DFT results

With GGA-PBEsol, we obtain for randomly placed Cl atoms on C sites in WC (P-6m2) (11.8 per 100 lattice sites, or 24% of the C sites) a typical Cl–Cl nearest-neighbor distance of 2.92 Å, a typical shortest Cl–C distance for each Cl atom of 2.92 Å, a typical shortest Cl–W distance for each Cl atom of 2.33 Å, a typical C–C nearest-neighbor distance of 2.88 Å, a typical shortest C–W distance for each C atom of 2.16 Å and a typical W–W nearest-neighbor distance of 2.77 Å.